Computed values

rhombohedral InGa₅BAs₇ in #160, under uniaxial strain of +3% in the [0001] direction, other dimensions fixed by r²SCAN -> ⟨dNN⟩ 2.410 Å, shortest bond length from Ga to its first coordination sphere 2.456 Å, maximum first-shell Ga–neighbour separation r_max 2.502 Å
tetragonal YTiAl in #129, fixed YHfAl cell by r²SCAN -> ⟨dNN⟩ 2.941 Å, ⟨dNN⟩ (Ti site, 8-fold coordination) 2.941 Å
tetragonal Li₂RaGeSe₄ in #121, ε_biax = +1.6% in the (001) plane, all other strains zero by HSE06 -> ⟨dNN⟩ 2.587 Å, shortest bond length from Ra to its first coordination sphere 3.424 Å, maximum first-shell Ra–neighbour separation r_max 3.520 Å
monoclinic BaO₄ in #10, fixed CaO₄ cell by rVV10 -> ⟨dNN⟩ 1.601 Å, ⟨dNN⟩ (Ba site, 10-fold coordination) 2.476 Å
orthorhombic WAlS₄ in #65, +5.4% shear, axes [100] and [001] by GGA-PBEsol -> ⟨dNN⟩ 2.324 Å, shortest bond length from S to its first coordination sphere 2.267 Å, maximum first-shell S–neighbour separation r_max 2.495 Å
Sc4Sb3Se in Pm-3m, on the lattice of Sc4As3Se by r²SCAN -> ⟨dNN⟩ 2.733 Å, ⟨dNN⟩ (Sb site, 6-fold coordination) 2.733 Å
tetragonal LiAg₃I₄ in #121, ε_biax = +3% in the (001) plane, all other strains zero by r²SCAN -> ⟨dNN⟩ 2.873 Å, shortest bond length from I to its first coordination sphere 2.859 Å, maximum first-shell I–neighbour separation r_max 2.895 Å
orthorhombic TiNi₄Ga in #65, fixed ScNi₄Ga cell by r²SCAN -> ⟨dNN⟩ 2.435 Å, ⟨dNN⟩ (Ti site, 18-fold coordination) 2.983 Å
monoclinic Y₃Sc₂InN₆ in #12, under uniaxial strain of +3.6% in the [010] direction, other dimensions fixed by r²SCAN -> ⟨dNN⟩ 2.298 Å, shortest bond length from Sc to its first coordination sphere 2.227 Å, maximum first-shell Sc–neighbour separation r_max 2.467 Å
MnP-type NiSi in Pnma, +4.5% biaxial strain in the (001) plane, other dimensions held by r²SCAN -> ⟨dNN⟩ 2.309 Å, shortest bond length from Si to its first coordination sphere 2.309 Å, maximum first-shell Si–neighbour separation r_max 2.779 Å
monoclinic KAgSbCl₆ in #5, fixed KAgBiCl₆ cell by r²SCAN -> ⟨dNN⟩ 2.621 Å, ⟨dNN⟩ (Sb site, 6-fold coordination) 2.542 Å
Ge13C in I-4m2, +2% biaxial strain in the (001) plane, other dimensions held by r²SCAN -> ⟨dNN⟩ 2.412 Å, shortest bond length from C to its first coordination sphere 2.244 Å, maximum first-shell C–neighbour separation r_max 2.244 Å
trigonal ordered Ba₀.₅Ca₀.₅AuP in #164, fixed BaCaAg₂P₂ cell by r²SCAN -> ⟨dNN⟩ 2.786 Å, ⟨dNN⟩ (Au site, 3-fold coordination) 2.550 Å
tetragonal ordered MgS₀.₈Te₀.₂ in #119, ε_biax = +2% in the (001) plane, all other strains zero by r²SCAN -> ⟨dNN⟩ 2.531 Å, shortest bond length from S to its first coordination sphere 2.500 Å, maximum first-shell S–neighbour separation r_max 2.516 Å
orthorhombic LaLu₃O₆ in #31, ε_biax = +2% in the (100) plane, all other strains zero by r²SCAN -> ⟨dNN⟩ 2.276 Å, shortest bond length from O to its first coordination sphere 2.173 Å, maximum first-shell O–neighbour separation r_max 3.005 Å
cubic Eu₂FeH₆ in #225, ε_biax = +1% in the (001) plane, all other strains zero by GGA-PBEsol -> ⟨dNN⟩ 1.821 Å, shortest bond length from Fe to its first coordination sphere 1.616 Å, maximum first-shell Fe–neighbour separation r_max 1.617 Å
tetragonal PbGaAlSe₄ in #125, fixed PbGaAlS₄ cell by HSE06 -> ⟨dNN⟩ 2.482 Å, ⟨dNN⟩ (Se site, 2-fold coordination) 2.381 Å
trigonal LiZnSBr in #156, fixed LiCdSBr cell by r²SCAN -> ⟨dNN⟩ 2.521 Å, ⟨dNN⟩ (Zn site, 4-fold coordination) 2.523 Å
tetragonal Zn₂Pt₅Cu in #139, fixed Mg₂Pt₅Cu cell by r²SCAN -> ⟨dNN⟩ 2.743 Å, ⟨dNN⟩ (Zn site, 12-fold coordination) 2.758 Å
Mg2In2O5 in R3m, +3% uniaxial strain along [0001], other dimensions held by r²SCAN -> ⟨dNN⟩ 2.040 Å, shortest bond length from Mg to its first coordination sphere 1.995 Å, maximum first-shell Mg–neighbour separation r_max 2.071 Å
tetragonal ZrTiNi in #129, fixed ZrTiPd cell by r²SCAN -> ⟨dNN⟩ 2.734 Å, ⟨dNN⟩ (Ni site, 13-fold coordination) 2.937 Å
monoclinic Cs₂TiF₄Cl₂ in #12, ε_biax = +1.6% in the (001) plane, all other strains zero by GGA-PBEsol -> ⟨dNN⟩ 2.249 Å, shortest bond length from F to its first coordination sphere 1.856 Å, maximum first-shell F–neighbour separation r_max 1.856 Å
Ag2B in Pnnm, on the lattice of Pd2B by r²SCAN -> ⟨dNN⟩ 2.099 Å, ⟨dNN⟩ (Ag site, 3-fold coordination) 2.134 Å
tetragonal Y₃ZrSn₂ in #115, fixed Sc₃ZrSn₂ cell by r²SCAN -> ⟨dNN⟩ 2.984 Å, average distance from the Y site to its first coordination shell 3.200 Å